First-principles data

Calculations on a 2D sheet of ZrCl (+0.8% in-plane biaxial strain) with r2SCAN yield a lowest zone-centre optic mode frequency (negative when imaginary) of 93.62 cm^-1.
With PBE+D3(BJ), we obtain for K8Te3Se (Pm-3m) a lowest zone-centre optic mode frequency (negative when imaginary) of 57.18 cm^-1.
Calculations on MgAl2 (Fd-3m) (+1.5% biaxial strain in the (001) plane, other dimensions held) with MACE-MPA-0 (machine-learned potential) yield a lowest zone-centre optic mode frequency (negative when imaginary) of 105.6 cm^-1.
With PET-OMat-S (machine-learned potential), we obtain for Bi2FeAlO6 (Fm-3m) a lowest zone-centre optic mode frequency (negative when imaginary) of -257.3 cm^-1.
With vdW-DF-cx, we obtain for w-InN (+1.5% strain applied along the [1-100] axis) a lowest zone-centre optic mode frequency (negative when imaginary) of 80.89 cm^-1.
With PBEsol, we obtain for LaTaO4 (P-4m2) a lowest zone-centre optic mode frequency (negative when imaginary) of -207.3 cm^-1.
With PBEsol, we obtain for ordered CdSe0.5S0.5 (P-4m2) a lowest zone-centre optic mode frequency (negative when imaginary) of 48.24 cm^-1.
With rVV10, we obtain for ordered GaTe0.25Se0.75 (P3m1) (+0.75% strain applied along the [11-20] axis) a lowest zone-centre optic mode frequency (negative when imaginary) of 16.35 cm^-1.
Calculations on WO3 (Pm-3m) ((110) plane strained biaxially by -3%, remaining dimensions unchanged) with PBEsol yield a lowest zone-centre optic mode frequency (negative when imaginary) of -257.9 cm^-1.
With SevenNet-0 (machine-learned potential), we obtain for SrCuNiAs2 (I-4m2) a lowest zone-centre optic mode frequency (negative when imaginary) of -43.71 cm^-1.
With PBEsol, we obtain for InGaO3 (R3c) (+1.5% uniaxial strain along [0001]) a lowest zone-centre optic mode frequency (negative when imaginary) of 131.3 cm^-1.
With GFN1-xTB (tight binding), we obtain for 3R-MoSSe ((0001) plane strained biaxially by -3%, remaining dimensions unchanged) (remark: doubtful: it relaxed to a cell whose proportions differ from the given one's by over 8%) a lowest zone-centre optic mode frequency (negative when imaginary) of 175.1 cm^-1.
With PET-OMat-S (machine-learned potential), we obtain for GeSiN2O (Cm) a lowest zone-centre optic mode frequency (negative when imaginary) of 211.9 cm^-1.
With PBEsol, we obtain for Ni3Ag (Cmmm) a lowest zone-centre optic mode frequency (negative when imaginary) of 82.34 cm^-1.
Calculations on TiFe2Co2Ni7 (P-4m2) with MACE-MPA-0 (machine-learned potential) yield a lowest zone-centre optic mode frequency (negative when imaginary) of 112.1 cm^-1.
Calculations on MgZn2O3 (P-3m1) (+3% (0001) biaxial strain) with PBEsol yield a lowest zone-centre optic mode frequency (negative when imaginary) of 109.3 cm^-1 and an average electronic part of the relative permittivity of 4.628.
With PBEsol, we obtain for ZnSO4 (F-43m) a lowest zone-centre optic mode frequency (negative when imaginary) of -122.1 cm^-1.
Calculations on ordered PbS0.5Se0.5 (P4/nmm) with r2SCAN+rVV10 (remark: doubtful) yield a lowest zone-centre optic mode frequency (negative when imaginary) of 13.46 cm^-1.
Calculations on W2MoSi6 (C222) with PET-OMAD-S (machine-learned potential) yield a lowest zone-centre optic mode frequency (negative when imaginary) of 146.0 cm^-1.
With PBE+D3, we obtain for LiBaBi (P-62m) (-1% uniaxial strain along [0001]) a lowest zone-centre optic mode frequency (negative when imaginary) of 45.94 cm^-1.
Calculations on NiRu (P4/mmm) (using the NiCu cell parameters) with PET-OMat-S (machine-learned potential) yield a lowest zone-centre optic mode frequency (negative when imaginary) of 224.8 cm^-1.
With PET-OMat-S (machine-learned potential), we obtain for HfZr5N6 (P-6m2) a lowest zone-centre optic mode frequency (negative when imaginary) of 69.41 cm^-1.
With SevenNet-l3i5 (machine-learned potential), we obtain for Ga3PBi2 (Imm2) a lowest zone-centre optic mode frequency (negative when imaginary) of 41.52 cm^-1.
Calculations on ordered Hg0.5Zn0.5S (P3m1) with PET-OMat-S+D3(BJ) (machine-learned potential) yield a lowest zone-centre optic mode frequency (negative when imaginary) of 18.53 cm^-1.
With MACE-MPA-0 (machine-learned potential), we obtain for GeSi13 (R3m) a lowest zone-centre optic mode frequency (negative when imaginary) of 54.62 cm^-1.
With SevenNet-l3i5 (machine-learned potential), we obtain for Mg2PtZn (P4/mmm) (remark: doubtful: it relaxed to a cell whose proportions differ from the given one's by over 8%) a lowest zone-centre optic mode frequency (negative when imaginary) of 73.39 cm^-1.
With PBE, we obtain for Na5CoSO2 (P4/mmm) (-1.5% biaxial strain in the (001) plane) a lowest zone-centre optic mode frequency (negative when imaginary) of 80.57 cm^-1.
With GFN1-xTB (tight binding), we obtain for Ge3Si (P-4m2) a lowest zone-centre optic mode frequency (negative when imaginary) of 69.90 cm^-1.
Calculations on ordered Ge1.5Si1.5N4 (P-6) (+1.5% (0001) biaxial strain) with PBE yield a lowest zone-centre optic mode frequency (negative when imaginary) of 138.0 cm^-1, an average electronic part of the relative permittivity of 4.764, a n∞ (orientational average) of 2.183 and a birefringence Δn (ne − no) of -0.003.
With SevenNet-0 (machine-learned potential), we obtain for ordered Cu2Sn0.5Si0.5O4 (C2/m) a lowest zone-centre optic mode frequency (negative when imaginary) of 67.58 cm^-1.
Calculations on Sr4As2O (I4/mmm) with MACE-MPA-0 (machine-learned potential) yield a lowest zone-centre optic mode frequency (negative when imaginary) of 57.40 cm^-1.
With PBEsol, we obtain for Mg2Sb (I4/mmm) a lowest zone-centre optic mode frequency (negative when imaginary) of 62.85 cm^-1.